Simulation summary

MoS<sub>2</sub> in the monolayer limit, one impact of a neutral 25 eV He atom, incident along the normal, aimed at a point 0.1 Å from the highest Mo atom, on a line that passes 1.77 Å from S at the top and 1.80 Å from S at the top, slab at 0 K, depths below the host's highest atom, negative above it
functional: r2SCAN molecular dynamics
remark: one trajectory, not a mean
potential energy change at 0.4 fs: 0.05 eV
potential energy change at 2.3 fs: 0.34 eV
potential energy change at 4.2 fs: 1.55 eV
potential energy change at 6.1 fs: 4.86 eV
potential energy change at 8.3 fs: 9.52 eV
potential energy change at 10.2 fs: 24.01 eV

bare monoclinic HfO2(-111), recoil ejection of O from the surface, kick along the outward normal to the O atom, which has 3 O-Hf bonds to the surface and lies 0.46 Å below the highest atom, 1.31 nm² cell at 0 K, one trajectory after a recoil of 10.77 eV
functional: r2SCAN molecular dynamics
potential energy change at 56.74 fs: 9.37 eV
potential energy change at 71.35 fs: 9.51 eV

C(0001) (graphite), one impact of a neutral 36 eV Ar atom, normal incidence, impact parameters 0.08 and 1.36 Å to two top-layer C atoms, slab at 0 K, depth measured from the topmost host atom, positive inward
functional: r2SCAN molecular dynamics
remark: one trajectory, not a mean
potential energy change at 1 fs: -0.03 eV
potential energy change at 5.9 fs: 0.20 eV
potential energy change at 10.9 fs: 2.28 eV
potential energy change at 16.2 fs: 10.63 eV
potential energy change at 21.7 fs: 18.36 eV
potential energy change at 24.6 fs: 18.34 eV

H-passivated Si(100)-2×1 (one H on every dimer atom) after an uptake of 2.5 HCl/nm², recoil ejection of Cl from the surface, outermost Cl coordinated to 1 Si of the surface, one run after a 4.792 eV kick straight out along the normal, lateral cell area 1.18 nm², 0 K
functional: r2SCAN molecular dynamics
potential energy change at 10.2 fs: 0.51 eV
potential energy change at 22.09 fs: 1.38 eV
potential energy change at 35.26 fs: 2.09 eV
potential energy change at 57.26 fs: 2.79 eV
potential energy change at 118.86 fs: 3.38 eV
potential energy change at 190.52 fs: 3.36 eV

initially bare Cu(111), then modified (added Cl: 1.5 per nm²), recoil ejection of Cl from the surface, kick along the outward normal to the Cl atom, which has 3 Cl-Cu bonds to the surface and is outermost, 0.66 nm² cell at 0 K, one trajectory after a recoil of 3.672 eV
functional: r2SCAN molecular dynamics
potential energy change at 13.45 fs: 0.65 eV
potential energy change at 25.25 fs: 1.40 eV
potential energy change at 42.32 fs: 2.17 eV
potential energy change at 64.02 fs: 2.73 eV
potential energy change at 85.92 fs: 3.02 eV

H-terminated Ge(110) (one H per surface Ge atom), recoil ejection of GeH from the surface, single trajectory, recoil energy 8.827 eV, whole GeH group kicked along the outward surface normal, 3 Ge–Ge bonds to the surface, group's Ge atom 1.26 Å below the topmost atom, 1.36 nm² cell, 0 K
functional: r2SCAN molecular dynamics
potential energy change at 123.99 fs: 6.99 eV
potential energy change at 164.19 fs: 6.96 eV

dimerized Si<sub>0.5</sub>Ge<sub>0.5</sub>(100) (2×1) with one Cl adsorbed on every dimer atom, recoil ejection of Cl from the surface, outermost Cl coordinated to 1 Ge of the surface, one run after a 4.012 eV kick straight out along the normal, lateral cell area 1.22 nm², 0 K
functional: r2SCAN molecular dynamics
potential energy change at 13.2 fs: 0.99 eV
potential energy change at 25.19 fs: 1.87 eV
potential energy change at 43.29 fs: 2.66 eV
potential energy change at 66.33 fs: 3.14 eV
potential energy change at 94.15 fs: 3.40 eV

bare Mo(211), recoil ejection of Mo from the surface, kick along the outward normal to the Mo atom, which has 8 Mo-Mo bonds to the surface and is outermost, 0.97 nm² cell at 0 K, one trajectory after a recoil of 7.444 eV
functional: r2SCAN molecular dynamics
potential energy change at 14.89 fs: 1.33 eV
potential energy change at 28.43 fs: 2.69 eV
potential energy change at 47.36 fs: 3.96 eV
potential energy change at 69.83 fs: 4.99 eV
potential energy change at 92.15 fs: 5.70 eV
potential energy change at 124.73 fs: 6.26 eV

α-quartz SiO2(0001) with 9.7 geminal silanols per nm², then modified (added HCl: 0.7 per nm²), recoil ejection of HCl from the surface, kick along the outward normal to the group HCl as a whole, which has no covalent bonds to the surface and whose Cl is outermost, 1.44 nm² cell at 0 K, one trajectory after a recoil of 0.4004 eV
functional: r2SCAN molecular dynamics
potential energy change at 37.3 fs: 0.10 eV
potential energy change at 83.8 fs: 0.22 eV
potential energy change at 157.3 fs: 0.28 eV

bare W(110) surface, one impact of a neutral 5 eV Cl atom, perpendicular incidence, nominal impact point 0.1 Å from the topmost W, incidence axis 0.10 Å from W in the top layer and 1.48 Å from W 2.1 Å below that layer, T<sub>s</sub> = 0 K, depth zero at the host's topmost atom and increasing into the bulk
functional: r2SCAN molecular dynamics
remark: one trajectory, not a mean
potential energy change at 62.2 fs: -1.11 eV
potential energy change at 106.9 fs: 1.77 eV

bare Pt(111) surface, one impact of a neutral 14.3 eV Xe atom, incidence angle 45° from the surface normal, impact parameters 1.84 and 1.91 Å to two top-layer Pt atoms, slab at 0 K, depth measured from the topmost host atom, positive inward
functional: r2SCAN molecular dynamics
remark: one trajectory, not a mean
potential energy change at 1.3 fs: -0.06 eV
potential energy change at 16.5 fs: -0.10 eV
potential energy change at 30.6 fs: -0.11 eV
potential energy change at 44.8 fs: 0.01 eV
potential energy change at 59 fs: 0.50 eV
potential energy change at 73.8 fs: 2.30 eV

clean (-111) surface of monoclinic ZrO<sub>2</sub>, recoil ejection of O from the surface, outward normal impulse on an outermost oxygen atom bound to the surface via 2 zirconium neighbors, recoil energy 10.6 eV, one trajectory in a 1.33 nm² simulation cell at 0 K
functional: r2SCAN molecular dynamics
potential energy change at 56.7 fs: 8.75 eV
potential energy change at 69.41 fs: 8.91 eV

initially bare TiN(100), then modified (N replaced by 3 F: 5.6 per nm²), recoil ejection of F from the surface, F coordinated to 1 Ti of the surface and sitting 0.02 Å below the top atom, one run after a 8.328 eV kick straight out along the normal, lateral cell area 0.71 nm², 0 K
functional: r2SCAN molecular dynamics
remark: the fragment may still share charge with the slab where its flight was stopped
potential energy change at 5.93 fs: 0.60 eV
potential energy change at 12.25 fs: 1.77 eV
potential energy change at 18 fs: 2.71 eV
potential energy change at 25.59 fs: 3.62 eV
potential energy change at 33.98 fs: 4.27 eV
potential energy change at 44.7 fs: 4.79 eV

OH/NH-terminated β-Si<sub>3</sub>N<sub>4</sub>(0001) (6.0 and 6.0 nm⁻², respectively), recoil ejection of NH from the surface, NH launched as a whole with 11.47 eV along the outward normal, its N having 2 bonds to surface Si and lying 1.35 Å below the outermost atom, 1.50 nm² surface cell, T = 0 K, single trajectory
functional: r2SCAN molecular dynamics
potential energy change at 59.51 fs: 9.61 eV
potential energy change at 74.95 fs: 8.96 eV
potential energy change at 91.82 fs: 8.46 eV